With HSE06, we obtain for delafossite EuCuO2 a computed band gap of 2.02 eV.
Calculations on ordered K0.75Na0.25AgNO3F (space group P1) with HSE06 yield a computed band gap of 4.01 eV.
With r²SCAN, we obtain for Mn7C (space group I4/mmm) a computed band gap of 0.00 eV.
With r2SCAN+rVV10, we obtain for Ag2Be2SnS5 (space group P2/m) a computed band gap of 0.66 eV.
With G0W0 with spin-orbit coupling, we obtain for Zn2TeSe (space group P-4m2) a computed band gap of 2.06 eV. When ZnSe0.5Te0.5 (alloy, F-43m) is measured, the band gap is 2.3 eV.
Calculations on gallium(III) oxide (Ga2O3) (space group C2/m) with DD-RSH-CAM with spin-orbit coupling yield a computed band gap of 5.69 eV. Experiment gives Ga2O3 (phase not stated) a band gap of 4.6 eV (probably optical gap).